Calculated properties

compound, symmetry, case, functional, remark, result
Zr₂TiMo₃N₆, "P312, no. 149", "neutral Mo vacancy defect (Vac_Mo) (site 1 of 3), 36-atom cell, from the pure elements", DFT-r2SCAN, -, formation enthalpy 1.29 eV
Sr2YScAu4Zn4, C2/m, -, DFT-PBEsol, -, E_f -0.61 eV per atom
Sn2Ge3SeTe4, Imm2, "(100) surface, 8.4 Å film", DFT-PBEsol, -, E_vac − E_CBM 4.14 eV
CaZnAl, C2/m, "Mg substituting for Zn, 1 in 12", DFT-PBEsol, -, density of states within about 0.4 eV of the Fermi energy 0.488 states/eV per atom
PtNi₂Cu₃, "P3m1, no. 156", -, optPBE-vdW, -, magnetic moment 0.05 Bohr magnetons per atom
Y₃TiGa₁₂, "P4/mmm, no. 123", "neutral interstitial Ga (Gaᵢ), 32-atom cell", r2SCAN+SOC, -, density of states within about 0.4 eV of the Fermi energy 0.377 states/eV per atom
luzonite (Cu₃AsS₄), -, "substitutional Se on the As site (Se_As), 1 in 4", DFT-r2SCAN, -, lattice constant a 5.278 Å; c-axis lattice parameter 10.53 Å; average nearest-neighbor distance at the 4-coordinate dopant site 2.415 Å; per-atom volume change ΔV/V0 1.146 %
Mg₂ZrRh, "P4mm, no. 99", -, DFT-PBEsol, -, density of states within about 0.4 eV of the Fermi energy 0.702 states/eV per atom
TaNbGa, "Fmm2, no. 42", -, PET-OMAD-S (machine-learned potential), -, excess enthalpy over a mechanical mixture of I4/mmm Nb₂Ga and I4/mmm Ta₂Ga -3.956 meV/atom
(101)-oriented Ta₄W₅ surface, "I4/mmm, no. 139", 12.1 Å film, r2SCAN+SOC, -, theoretical band gap 0.00 eV
Ga₄AlP₂As₃, "Imm2, no. 44", "substitutional Bi on the As site (Bi_As) (site 2 of 3), 1 in 15", DFT (LDA), doubtful: it includes the strain energy of another functional's geometry, substitution energy E_sub 1.44 eV
Hf₃Sn₂S₂Se₈, "P3̄m1, no. 164", "neutral Se vacancy defect (Vac_Se) (site 4 of 4), 45-atom cell", DFT (LDA), doubtful, total spin magnetic moment of the cell 0.120 μ_B; maximum local spin moment 0.019 μ_B